intermetallic Ba5AgZn4(101) [P4/mmm], film 11.8 angstroms in thickness by r2SCAN+SOC → average DOS within approximately ±0.2 eV of the Fermi level 0.845 states/eV per atom
intermetallic Ir3Rh(0001) [P63/mmc], film 6.6 angstroms in thickness by WC → average DOS within approximately ±0.2 eV of the Fermi level 1.735 states/eV per atom
MAX-phase CGaMo2(10-10), film 10.5 angstroms in thickness by HSE06 → average DOS within approximately ±0.2 eV of the Fermi level 0.553 states/eV per atom
intermetallic CaLa4Zn5(110) [P4/mmm], film 5.2 angstroms in thickness by HSE06 → average DOS within approximately ±0.2 eV of the Fermi level 0.980 states/eV per atom
Ti4O5 (titanium oxide) [I4/m], (001)-oriented surface, film 8.3 angstroms in thickness by PBEsol → average DOS within approximately ±0.2 eV of the Fermi level 0.451 states/eV per atom
RuRhPt2Al4 [P4mm], (110) surface, 10.9 Å film by AM05 → average DOS within approximately ±0.2 eV of the Fermi level 0.341 states/eV per atom
intermetallic MgMnPd6(100) [I4mm], film 9.7 angstroms in thickness by v2-sregTM → average DOS within approximately ±0.2 eV of the Fermi level 0.855 states/eV per atom, spin polarisation in the vicinity of the Fermi level -2.65 %, largest local spin magnetic moment μ_spin 4.094 Bohr magnetons
MnNi4Ge (manganese nickel germanide) [C2/m], (100)-oriented surface, film 7.5 angstroms in thickness by r²SCAN → average DOS within approximately ±0.2 eV of the Fermi level 0.718 states/eV per atom, spin polarisation in the vicinity of the Fermi level -40.87 %, largest local spin magnetic moment μ_spin 3.610 Bohr magnetons
intermetallic NbPt2Pd6(001) [C2/m], film 17.7 angstroms in thickness by PBEsol → average DOS within approximately ±0.2 eV of the Fermi level 0.907 states/eV per atom
AuClTe2 [Cm] by PBEsol → average DOS within approximately ±0.2 eV of the Fermi level 0.060 states/eV per atom
intermetallic ScNi2Ga(110) [Fm-3m], film 4.2 angstroms in thickness by PBEsol → average DOS within approximately ±0.2 eV of the Fermi level 0.649 states/eV per atom
intermetallic PtAg3(311) [Pm-3m], film 3.6 angstroms in thickness by HSE03 (remark: doubtful) → average DOS within approximately ±0.2 eV of the Fermi level 0.290 states/eV per atom
intermetallic SrLa4Pt4, (100)-oriented film, ~10 Å thick, indexed on the ordered crystal's axes by v2-sregTM → average DOS within approximately ±0.2 eV of the Fermi level 0.638 states/eV per atom
intermetallic TiMo3, (010)-oriented film, t_film ≈ 9 Å, surface ∥ parent {110}_cubic, outermost Ti → Nb by HSE12s+SOC → average DOS within approximately ±0.2 eV of the Fermi level 0.625 states/eV per atom
orthorhombic nickel germanide(110), film 4.3 angstroms in thickness by r²SCAN → average DOS within approximately ±0.2 eV of the Fermi level 0.700 states/eV per atom
FePt2Au, (11-20) film, about 8 Å thick, with Cu for the outermost Au by LDA → average DOS within approximately ±0.2 eV of the Fermi level 0.820 states/eV per atom, spin polarisation in the vicinity of the Fermi level -33.72 %, largest local spin magnetic moment μ_spin 3.106 Bohr magnetons
intermetallic FePt2Ni [I-4m2] by AM05 → average DOS within approximately ±0.2 eV of the Fermi level 1.033 states/eV per atom, Fermi-surface average of v_F 2.470 10⁵ m/s, spin polarisation in the vicinity of the Fermi level -48.96 %, largest local spin magnetic moment μ_spin 2.992 Bohr magnetons
intermetallic La3IrNi2Sn3 [P-62m] by r2SCAN+rVV10 → average DOS within approximately ±0.2 eV of the Fermi level 0.405 states/eV per atom
VRu3 [P63/mmc], (10-10) surface, 14.0 Å film by HISS → average DOS within approximately ±0.2 eV of the Fermi level 0.871 states/eV per atom
YZr2N3 (yttrium zirconium nitride) [I4/mmm], (001)-oriented surface, film 7.0 angstroms in thickness by r²SCAN → average DOS within approximately ±0.2 eV of the Fermi level 0.227 states/eV per atom
CoCrP2 (cobalt chromium phosphide) [P21/m], (010)-oriented surface, film 10.7 angstroms in thickness by LDA → average DOS within approximately ±0.2 eV of the Fermi level 0.809 states/eV per atom, spin polarisation in the vicinity of the Fermi level 3.43 %, largest local spin magnetic moment μ_spin 1.176 Bohr magnetons
BaSc2As2 [I4/mmm], (100) surface, 4.4 Å film by vdW-DF3-opt1 → average DOS within approximately ±0.2 eV of the Fermi level 1.317 states/eV per atom
ScSi (scandium monosilicide) [Pnma], (001)-oriented surface, film 5.3 angstroms in thickness by TASK → average DOS within approximately ±0.2 eV of the Fermi level 0.926 states/eV per atom
Ti2Rh3 [I4/mmm] by PBEsol → average DOS within approximately ±0.2 eV of the Fermi level 0.713 states/eV per atom
intermetallic TaPt2(001) [Cmcm], film 9.5 angstroms in thickness by PBEsol → average DOS within approximately ±0.2 eV of the Fermi level 0.579 states/eV per atom
Mn2TiS4 (manganese titanium sulfide) [C2/m], (010)-oriented surface, film 8.2 angstroms in thickness by HSE06 → average DOS within approximately ±0.2 eV of the Fermi level 0.148 states/eV per atom, spin polarisation in the vicinity of the Fermi level 98.70 %
intermetallic CaZn2Al2(100) [I4/mmm], film 4.1 angstroms in thickness by r²SCAN → average DOS within approximately ±0.2 eV of the Fermi level 0.637 states/eV per atom
CoPt2Al4 [R-3m], (0001) surface, 6.8 Å film by LDA (remark: doubtful: the average over energy may be far from the value at the Fermi level itself, and can even change the other way) → average DOS within approximately ±0.2 eV of the Fermi level 0.204 states/eV per atom
BaInP (barium indium phosphide) [Pnma], (100)-oriented surface, film 11.4 angstroms in thickness by HSE06 → average DOS within approximately ±0.2 eV of the Fermi level 0.314 states/eV per atom
Sr5Mg [R32], (10-10) surface, 6.0 Å film by r²SCAN → average DOS within approximately ±0.2 eV of the Fermi level 1.162 states/eV per atom
Sc3NiAl5 [P-62m] by LDA → average DOS within approximately ±0.2 eV of the Fermi level 0.359 states/eV per atom
intermetallic Ca2Ag(110) [Pnma], film 3.5 angstroms in thickness by MVS (remark: doubtful) → average DOS within approximately ±0.2 eV of the Fermi level 0.755 states/eV per atom